Computed values

wurtzite AlN in P63mc, Hf on Al's site next to S on N's site, charge +1, spin 1/2, about Cs symmetry, nucleus: Al with 3 N at 1.85 to 1.86 Å and 1 S at 2.21 Å, 3.83 Å from the atom with the most spin / DFT-HSE06 / quadrupole coupling constant CQ(²⁷Al): 11.3 MHz / η: 0.23 / N↑ − N↓ in the atom's Voronoi cell: 0.023 electrons / s-orbital spin population in the atom's PAW sphere: 0.005 electrons / p-projected spin magnetization within the atom's PAW sphere: 0.009 electrons / integrated d spin density inside the atomic PAW sphere: 0.002 electrons
sapphire (alumina), (Mg_{Al}–Mg_{Al}) defect complex, charge -1, spin 1/2, about C1 symmetry, nucleus: Al with 6 O at 1.83 to 2.01 Å, 1.83 Å from the atom with the most spin / DFT-HSE06 / quadrupole coupling constant CQ(²⁷Al): 2.86 MHz / η: 0.89 / N↑ − N↓ in the atom's Voronoi cell: -0.008 electrons / s-orbital spin population in the atom's PAW sphere: -0.003 electrons / p-projected spin magnetization within the atom's PAW sphere: -0.005 electrons / integrated d spin density inside the atomic PAW sphere: -0.002 electrons